First-principles data

A surface O atom (bonded to H and 2 Zr; donating an H bond to O; 0.3 Å below the adsorbate-free surface's top heavy atom) beside intact adsorbed SiMe3(OEt) on hydroxylated monoclinic ZrO₂(1̄11) surface (4.5 bridging OH/nm²) (coverage 0.75 × 10¹⁴ cm⁻²) was studied in r2SCAN on r2SCAN+rVV10 geometries (remark: a bond of the surface opens), where its Bader effective charge of oxygen in the ground state equals -1.32 e and its O Bader charge (core-hole state, incl. hole charge) equals -0.84 e. Within RPBE, a 4-atom Pd cluster on Rh(111) (lowest form found, unreacted with the surface) (remark: the same calculation in r2SCAN+rVV10 missed its lab check; a larger cell may hold a lower, longer shape; this method wrongly makes the bulk metal magnetic) is found to have an E_f/atom, referenced to the bulk metal of 0.18 eV.